Computed values

## antipolar o-HfO₂ (Pbca) with Sn substituted at 3.12% of the cation sites, stress-free, one quasi-random Hf31SnO64 cell
r2SCAN+rVV10 results
mean Bader charge of Sn: 2.61 e
mean Bader charge of Hf: 2.73 e
mean Bader charge of O: -1.36 e

## adsorbed SiCl₃CH₃ on W(110)
detailed balance with unit sticking on r2SCAN+rVV10//rev-vdW-DF2 results
remark: the same calculation in rev-vdW-DF2 missed its lab check on binding energies
log10 of the desorption rate constant in s⁻¹ (200 °C): 8.5
log10 of the desorption rate constant in s⁻¹ (300 °C): 9.7
log10 of the desorption rate constant in s⁻¹ (400 °C): 10.6

## the reaction RuO3* → RuO2* + O* on Ru(0001) precovered with 3.9 C per nm², 1.02 nm² cell
RPBE//rev-vdW-DF2 results
remark: this method puts whole depositions too far uphill; the layer rearranges into a higher form than its reference, and a lower one may exist; an adsorbed state may be short-lived; the search may have missed a lower arrangement of the layer
reaction energy (each species adsorbed separately): -0.80 eV

## HCl adsorbed on the bare (110) facet of Nb, coverage 0.81 per nm², intact
vdW-DF2 results
remark: the same calculation in r2SCAN+rVV10 missed its lab check; at best metastable, as a reacted form is lower in r2SCAN+rVV10
adsorption energy (negative if bound): -0.17 eV

## anatase TiO₂:In,F (1 In replacing Ti, 1 F replacing O, 8-formula-unit cell), lowest arrangement found, stress-free, space group Cmm2, the ideal anatase cell's axes a ≤ b
LDA results
remark: the same calculation in r2SCAN+rVV10 missed its lab check
soft-mode frequency along a: 256 cm-1
soft-mode frequency along b: 125 cm-1
soft-mode frequency along c: 348 cm-1
soft-mode share of the ionic permittivity along a: 0.30
soft-mode share of the ionic permittivity along b: 0.22
soft-mode share of the ionic permittivity along c: 0.34

## α-cristobalite SiO₂(101) surface with 4.9 single silanol groups per nm², S atom (bonded to O and Si of the surface) of reacted atomic S (turned into HOS (with OH from the slab, on Si)), coverage 0.61 per nm²
r2SCAN ΔSCF on r2SCAN+rVV10 geometries results
remark: not checked against measurements; other products may be lower
core-level S 2p3/2 binding-energy shift (relative to S bonded to 2 H in gaseous H2S): -0.65 eV
initial-state part of the S 2p3/2 shift (relative to S bonded to 2 H in gaseous H2S): 0.94 eV
final-state (screening) part of the S 2p3/2 shift (relative to S bonded to 2 H in gaseous H2S): -1.59 eV

## an isolated pair of neutral Na and Pb atoms, lowest electronic state found, relative to the separate atoms
scalar-relativistic r2SCAN results
remark: not checked against measurements
interaction energy (0.6 Å apart): 769.9 eV
interaction energy (0.7 Å apart): 459.1 eV
interaction energy (0.8 Å apart): 288.6 eV

## B–O bond cleavage in adsorbed BO, leaving B* and O*, on CoSi₂(111) with Si termination
RPBE//rev-vdW-DF2 results
remark: only an estimate, as no saddle converged
activation barrier from the adsorbed reactant: 2.03 eV

## gas-phase reaction AlH3(PMe3) → AlH3 + PMe3
a collision-limit estimate on CCSD(T)//PBE0-D3(BJ) results
remark: not checked against measurements
log10 of an upper bound on the high-pressure rate constant in s⁻¹ (200 °C): 5.4
log10 of an upper bound on the high-pressure rate constant in s⁻¹ (300 °C): 7.4
log10 of an upper bound on the high-pressure rate constant in s⁻¹ (400 °C): 8.8

## InAs
r2SCAN + Boltzmann transport (3- and 4-phonon and isotope scattering) results
remark: the host's gap nearly or wholly closes in this functional; only informally compared with measurements
lattice thermal conductivity at 300 K (free paths limited by boundaries to 20 nm): 3.37 W/(m K)
lattice thermal conductivity at 300 K (free paths limited by boundaries to 100 nm): 7.71 W/(m K)
lattice thermal conductivity at 300 K (free paths limited by boundaries to 1000 nm): 16.3 W/(m K)

## CsCl-type RhAl(110) with 8.0 O atoms per nm², deposited at random and annealed, mean of 2 samples, 100 Å² surface cell
PBEsol + Boltzmann transport results
remark: the same calculation in r2SCAN missed its lab check on pure metals; a wider cell would probably scatter more
diffuseness 1 - p of electron scattering (share of drift momentum lost, 0 if specular): 0.513
added resistivity times thickness per surface of a thick film (averaged over current directions): 14.22 μΩ cm nm
added resistivity times thickness per surface of a thick film (current along [001]): 18.35 μΩ cm nm
added resistivity times thickness per surface of a thick film (current along [1-10]): 10.09 μΩ cm nm

## amorphous In-Zn-O with In:Zn = 5:1, O atom (bonded to 3 In and 1 Zn; 2.74 Å from the defect) at an O vacancy holding one H (charge -1; as H on metal; the missing O was bonded to 3 In; nearest metals In at 1.9 Å, In at 2.0 Å, In at 2.4 Å, In at 2.7 Å and Zn at 4.0 Å)
LAK on r2SCAN geometries results
remark: such values missed their lab check; a learned potential made the glass; the structure isn't a minimum in HSE06; it may ionize in a larger cell; metals trap two of the electrons, and in HSE06 such forms are almost never as stable as charge +1
quadrupole coupling C_Q of ¹⁷O: 2.06 MHz

## gas-phase reaction MoF6 → MoF5 + F
r2SCAN-D4//PBE0-D3(BJ) results
bond dissociation enthalpy at 298 K: 406.8 kJ/mol

## clean GaN(0001) with N adatoms, strained by +1.5% in its plane, reaction 2 N (adatoms) → N2(g) (desorption of a group V dimer) at two adatoms in neighbouring hollows (bare N and bare N), not counting the cost of moving one adatom there from the 2×2 pattern, 1.08 nm² cell
transition-state theory on RPBE//r2SCAN+rVV10 results
remark: not checked against measurements; a spin crossing wasn't calculated; its electronic state is in doubt
log10 of the rate constant of crossing the barrier in s⁻¹ (700 °C): 1.0
log10 of the rate constant of crossing the barrier in s⁻¹ (900 °C): 3.2
log10 of the rate constant of crossing the barrier in s⁻¹ (1100 °C): 4.7

## EtCp(ads) → cyclo[C(CHCH₃)CHCHCHCH](ads) + H(ads) on Rh(111)
optB88-vdW//rev-vdW-DF2 results
remark: the same calculation in rev-vdW-DF2 missed its lab check
activation barrier from the adsorbed reactant: 0.43 eV

## F/Si(100)-(2×1) with F-Si-Si-F dimers, etch step (*Si)2SiF2 + H2O(g) → (*Si)SiF2(OH) + *SiH (H2O breaking the Si-Si back bond; once the site has reacted with 1 F2), 1.18 nm² cell
r2SCAN+rVV10 results
remark: not checked against measurements
adsorption energy before reaction (negative if bound): -0.56 eV
reaction energy (from the separated reactants to the product): -1.07 eV
reaction energy (from the separated reactants to the product, at the best site found): -1.12 eV

## isolated Mo⁰–Ag⁰ atom pair, lowest electronic state found, relative to the separate atoms
scalar-relativistic r2SCAN results
remark: not checked against measurements
interaction energy (0.3 Å apart): 11542.9 eV
interaction energy (0.35 Å apart): 7939.1 eV
interaction energy (0.4 Å apart): 5469.7 eV
interaction energy (0.45 Å apart): 3877.5 eV
interaction energy (0.5 Å apart): 2845.5 eV
interaction energy (0.6 Å apart): 1631.4 eV

## t-HfO₂ (001) slab in vacuum (P42/nmc, 6 cation layers), indexed on a 3.6 × 3.6 × 5.2 Å cell, with 1 × (O replaced by 2 Cl) on each face per 25 Å² cell
r2SCAN+rVV10 results
remark: not checked against measurements; the film left that phase as it relaxed, and what it became depends on the search
mean bond length of O bound to 3 cations (at the face with the higher vacuum level): 2.07 Å
mean Bader charge of O bound to 3 cations (at the face with the higher vacuum level): -1.30 e
mean bond length of O bound to 4 cations (at the face with the higher vacuum level): 2.23 Å
mean Bader charge of O bound to 4 cations (at the face with the higher vacuum level): -1.37 e

## aqueous cleavage of the Si-Si bond of SiH3-SiH3 (a cluster model of silicon) by water, 3 further explicit waters, in pure water, direct path with no adduct
ωB97M-V/SMD//B3LYP-D4 results
remark: this method missed its lab check
Gibbs energy barrier at 25 °C (largest rise from the reactants or any minimum reached first): 132.0 kJ/mol
log10 of the Eyring rate per bond in s⁻¹ (25 °C, in pure water): -10.3

## gas-phase dissociative ionization e⁻ + GeMe(OH)3 → GeMe(OH)2⁺ + OH + 2 e⁻
B2GP-PLYP-D3(BJ)//ωB97X-D3(BJ) results
remark: not checked against measurements
thermochemical threshold energy at 0 K: 11.46 eV

## hydroxylated α-Al₂O₃(0001) surface with 15.3 bridging OH groups per nm², C atom (bonded to 3 H and N; one of 4 alike) of intact adsorbed Zr(NEtMe)4, coverage 0.73 per nm²
PBEsol ΔSCF on r2SCAN+rVV10 geometries results
remark: its lab check passed, but had no case like this
core-level C 1s binding energy (from the vacuum level of the adsorbate-free surface, calibrated to one measured line): 289.69 eV

## isolated Ar⁰–Ni⁰ atom pair, lowest electronic state found, relative to the separate atoms
scalar-relativistic MP2 results
remark: not checked against measurements; far from CCSD(T), as second order isn't enough
interaction energy (1.3 Å apart): 14.00 eV
interaction energy (1.4 Å apart): 7.755 eV
interaction energy (1.5 Å apart): 3.960 eV
interaction energy (1.6 Å apart): 1.992 eV

## hexagonal La2O3 in P-3m1, Ar migration by the interstitial mechanism, path: the lowest for long-range travel within one plane, charge 0
HSE06 results
remark: a rival form or path lies close; not checked against measurements
lowest principal value of the saddle's elastic dipole less the ground state's orientation average (positive if it expands the crystal): -1.8 eV
middle principal value of the saddle's elastic dipole less the ground state's orientation average (positive if it expands the crystal): 8.3 eV
highest principal value of the saddle's elastic dipole less the ground state's orientation average (positive if it expands the crystal): 27.6 eV

## the aqueous equilibrium [Ge(OH)4] + C6H8O7 ⇌ [Ge(C6H6O7)(OH)2(H2O)] + H2O, ligand, in any protonation state: citrate
PBE0-D3(BJ)/SMD//B3LYP-D4 with no outer waters results
remark: not checked against measurements, and ωB97M-V/SMD's mean absolute error on binding constants is 8.1 log units
log10 of the equilibrium constant at 25 °C: -1.3